DFT results

We ran DFT (r2SCAN) on SrTaF6 (R-3m, no. 166) and found that its mean Bader basin volume (Sr) is 17.9 Å³, its mean Bader basin volume (Ta) is 11.4 Å³ and its mean Bader basin volume (F) is 17.6 Å³.
We ran DFT (r2SCAN) on RuP3O9 (P-1, no. 2) and found that its mean Bader basin volume (Ru) is 12.0 Å³, its mean Bader basin volume (P) is 2.9 Å³ and its mean Bader basin volume (O) is 15.8 Å³.
We ran DFT (r2SCAN) on Pd6Ge2Si (P-62m, no. 189) and found that its mean Bader basin volume (Pd) is 15.9 Å³, its mean Bader basin volume (Ge) is 13.4 Å³ and its mean Bader basin volume (Si) is 9.8 Å³.
When Sc4W2Ga3C3 (C2/c, no. 15) is calculated with DFT (r2SCAN), the mean Bader basin volume (Sc) is 10.5 Å³, the mean Bader basin volume (W) is 15.9 Å³, the mean Bader basin volume (Ga) is 22.7 Å³ and the mean Bader basin volume (C) is 13.3 Å³.